First-principles data

Formula  Space group  System  Theory  Remark  Result
α-cristobalite SiO2(101) slab bearing 4.9 single silanols (≡Si-OH) per square nanometer of surface  -  band of the bend of OH bonded to Si (mixed with the Si-O stretch of OH bonded to Si; motion of the slab's own bonds; 4 modes per cell) at the reacting site after the step O-H* + SiMe3Cl → O-SiMe2Cl* + CH4, cell area 1.6 nm²  rev-vdW-DF2  such values missed their lab check in r2SCAN+rVV10; the product may have lower forms  intensity-weighted mean harmonic frequency 869 cm-1
clean GaAs (111)A substrate with the (2×2) surface structure  -  reaction Zn(CH3)2(g) → ZnCH3* + CH3* (dissociative adsorption; ZnCH3 goes to the As atom and CH3 to the Ga atom) at two bonded surface atoms (bare Ga and bare As), 1.66 nm² surface cell  transition-state theory on HSE06-D3(BJ)//r2SCAN+rVV10  r2SCAN+rVV10 missed its lab check on barriers; a lower path may exist  common logarithm of the barrier-crossing frequency per free site, in s⁻¹, from the gas at 1 Torr and 400 °C 4.1; common logarithm of the barrier-crossing frequency per free site, in s⁻¹, from the gas at 1 Torr and 550 °C 3.7; common logarithm of the barrier-crossing frequency per free site, in s⁻¹, from the gas at 1 Torr and 700 °C 3.4; common logarithm of the rate constant in s⁻¹ for the adsorbed reactant to cross the barrier at 400 °C 11.0; common logarithm of the rate constant in s⁻¹ for the adsorbed reactant to cross the barrier at 550 °C 11.2; common logarithm of the rate constant in s⁻¹ for the adsorbed reactant to cross the barrier at 700 °C 11.4
ZrO2 (zirconium oxide)  P21/c, monoclinic  baddeleyite type, a < b < c, β = 99°, shear plane (011), shear direction [100], all other σ_ij = 0  HSE06 on r2SCAN geometries  the same calculation in r2SCAN missed its lab check; the functionals may not fail in the same way  theoretical strength in shear τ_th (estimated at the strain of the r²SCAN stress peak) 11.6 GPa
V2N (divanadium nitride)  P-31m, trigonal  calcium diffusion via vacancies, substituting for V, as a complex with a vacant V site  DFT-r2SCAN  -  Bader charge of Ca in the lowest-energy configuration 1.23 e; μ(Ca) in the lowest-energy state 0 μ_B; ΔV_rel (ground state) 2.1 Å³; shortest Ca-N distance in the lowest-energy state 2.41 Å; shortest Ca-V distance in the lowest-energy state 2.61 Å